Computed values

## Bi8In7Hf (space group No. 44), middle pair
vdW-DF-cx results
electronic density of states near the Fermi level (within about 0.4 eV): 0.446 states/eV per atom

## Al6Ni2CoRu3 (space group No. 139), neutral antisite cobalt on the ruthenium sublattice (site 2 of 2), 24-atom cell
r2SCAN meta-GGA results
electronic density of states near the Fermi level (within about 0.4 eV): 0.308 states/eV per atom

## VMn15B16 (space group No. 1)
HSE06 hybrid DFT results
electronic density of states near the Fermi level (within about 0.4 eV): 0.258 states/eV per atom
spin polarization near EF: -13.56 %
maximum site-projected spin moment: 2.996 μ_B

## Al2Ir3Mn (space group No. 123)
DFT-LDA results
electronic density of states near the Fermi level (within about 0.4 eV): 0.412 states/eV per atom
maximum site-projected spin moment: 3.504 μ_B

## Zr3HfS6 (space group No. 12)
AM05 results
electronic density of states near the Fermi level (within about 0.4 eV): 0.401 states/eV per atom

## Ga5ZnSc (space group No. 123), neutral vacant gallium site (12-fold site), 28-atom cell
HISS results
electronic density of states near the Fermi level (within about 0.4 eV): 0.279 states/eV per atom

## BiSn5Y8 (space group No. 82)
DFT (PBEsol) results
electronic density of states near the Fermi level (within about 0.4 eV): 0.660 states/eV per atom

## antiperovskite ZnNi3C, magnesium substituting for zinc, 1 in 8
r2SCAN meta-GGA results
electronic density of states near the Fermi level (within about 0.4 eV): 0.607 states/eV per atom

## MoReV2S8 (space group No. 25), neutral vacant sulfur site (next to 2 Re and 1 V), 24-atom cell
r2SCAN meta-GGA results
electronic density of states near the Fermi level (within about 0.4 eV): 0.370 states/eV per atom

## AuPd14Mn (space group No. 123)
HSE06 hybrid DFT results
electronic density of states near the Fermi level (within about 0.4 eV): 0.568 states/eV per atom
spin polarization near EF: -62.30 %
maximum site-projected spin moment: 4.478 μ_B

## WTaN (space group No. 157)
DFT-LDA results
electronic density of states near the Fermi level (within about 0.4 eV): 0.481 states/eV per atom

## SnFeNb6 (space group No. 200), cobalt substituting for iron, 1 in 4
r2SCAN meta-GGA results
electronic density of states near the Fermi level (within about 0.4 eV): 0.933 states/eV per atom
spin polarization near EF: 19.40 %
maximum site-projected spin moment: 2.697 μ_B

## Pd3Sr2AsP2 (space group No. 71)
r2SCAN meta-GGA results
electronic density of states near the Fermi level (within about 0.4 eV): 0.362 states/eV per atom

## SnZnCoO4 (space group No. 74), neutral antisite cobalt on the zinc sublattice, 28-atom cell
r2SCAN meta-GGA results
electronic density of states near the Fermi level (within about 0.4 eV): 0.082 states/eV per atom
spin polarization near EF: -94.21 %
total magnetic moment per cell: 15 μ_B
maximum site-projected spin moment: 2.629 μ_B

## Sn6ScLa (space group No. 123)
SG4 results
electronic density of states near the Fermi level (within about 0.4 eV): 0.570 states/eV per atom

## Zn10Cu2Mg (space group No. 2)
r2SCAN meta-GGA results
electronic density of states near the Fermi level (within about 0.4 eV): 0.297 states/eV per atom

## ZnSc4 (space group No. 139), lithium substituting for zinc, 1 in 5
DFT (PBEsol) results
electronic density of states near the Fermi level (within about 0.4 eV): 1.484 states/eV per atom

## Ga6Y2La (space group No. 162), aluminum substituting for gallium, 1 in 18
DFT-LDA results
electronic density of states near the Fermi level (within about 0.4 eV): 0.458 states/eV per atom

## α-SnO (space group P4/nmm)
LDA (VWN) results
electronic density of states near the Fermi level (within about 0.4 eV): 0.054 states/eV per atom

## CuAgAuY3Mg3 (space group No. 143)
r²SCAN+SOC results
electronic density of states near the Fermi level (within about 0.4 eV): 0.738 states/eV per atom

## Pt2FeZr5 (space group No. 55)
HISS results
electronic density of states near the Fermi level (within about 0.4 eV): 0.567 states/eV per atom

## Ni2Zn10Ag15Au6 (space group No. 12), middle pair
HSE06 hybrid DFT results
electronic density of states near the Fermi level (within about 0.4 eV): 0.258 states/eV per atom

## Zr2HfAl4C6 (space group No. 160)
r²SCAN+SOC results
electronic density of states near the Fermi level (within about 0.4 eV): 0.132 states/eV per atom

## InZn2Y8 (space group No. 12)
DFT (PBEsol) results
electronic density of states near the Fermi level (within about 0.4 eV): 0.942 states/eV per atom

## AlZr5Sb3 (space group No. 193)
HSEsol results
electronic density of states near the Fermi level (within about 0.4 eV): 0.372 states/eV per atom

## Np4SO3 (space group No. 221)
r2SCAN meta-GGA results
remark: doubtful
electronic density of states near the Fermi level (within about 0.4 eV): 0.970 states/eV per atom
spin polarization near EF: 52.78 %

## Al6NbTi (space group No. 123)
vdW-DF results
electronic density of states near the Fermi level (within about 0.4 eV): 0.570 states/eV per atom

## Pd2Pt9Ti (space group No. 123), indium substituting for palladium, 1 in 4
DFT-LDA results
electronic density of states near the Fermi level (within about 0.4 eV): 1.020 states/eV per atom

## Sn2Pd9Hf (space group No. 123), zinc substituting for tin, 1 in 4
vdW-DF2 results
electronic density of states near the Fermi level (within about 0.4 eV): 0.430 states/eV per atom

## CuCoP (space group No. 129)
HSE06 hybrid DFT results
electronic density of states near the Fermi level (within about 0.4 eV): 0.289 states/eV per atom

## CaAgAl6 (space group P4/mmm)
DFT (PBEsol) results
electronic density of states near the Fermi level (within about 0.4 eV): 0.267 states/eV per atom

## Nb4TaSr2CO8 (space group No. 74), close pair
optB88-vdW results
electronic density of states near the Fermi level (within about 0.4 eV): 0.257 states/eV per atom